* tetragonal PdHf2 (space group I4/mmm, tetragonal): DFT-r2SCAN N_5d(EF) of Hf in states/(eV·Hf atom) 0.60, N_4d(EF) of Pd in states/(eV·Pd atom) 0.21
* cubic calcium ferrite (space group Fd-3m, cubic): r2SCAN+U Vzz(Ca) 0.41 ×10²¹ V/m², Ca quadrupolar asymmetry parameter ηQ 0.09, Ca quadrupolar coupling constant CQ (absolute value) 0.407 MHz, frequency of the uppermost Ca NQR line 0.087 MHz, Vzz(Fe) -4.66 ×10²¹ V/m², Fe quadrupolar asymmetry parameter ηQ 0.11
* tetragonal ZnRb2GeSe4 (space group I-42m, tetragonal): r2SCAN+rVV10 me* 0.56 mₑ
* C7H10N2O6 (space group C2/c): r2SCAN+rVV10 average Bader volume of C 6.1 Å3, average Bader volume of H 3.9 Å3, average Bader volume of O 15.9 Å3, average Bader volume of N 12.5 Å3
* BiInS2 (space group P21/m): r2SCAN+rVV10 interband imaginary permittivity ε″ at 0.5 eV 0.03, interband imaginary permittivity ε″ at 0.75 eV 0.05, interband imaginary permittivity ε″ at 1 eV 2.5, interband imaginary permittivity ε″ at 1.25 eV 2.7, interband imaginary permittivity ε″ at 1.5 eV 2.5, interband imaginary permittivity ε″ at 2 eV 4.8
* NaAc2OsO6 (space group P21/c): r2SCAN shifted to the HSE06 gap refractive index (589 nm, 4° from c) 2.18, real part of the refractive index at 589 nm with the electric field 42° off the a axis 2.20, n (λ = 589 nm, E at 26° to b) 2.25
* RbSb(CO3)2 (space group C2/c): r2SCAN+SOC r2SCAN Eg w/ SOC 4.78 eV
* TiNiIrGa (space group I-4m2): DFT-r2SCAN (remark: metallic, and in good metals electrons carry most of the heat) Pugh's ratio B/G 2.61, vl 5.36 km/s, transverse acoustic velocity 2.70 km/s, average sound velocity 3.03 km/s, Debye temperature θD 379 K, glass limit of κ_lat 1.1 W/m-K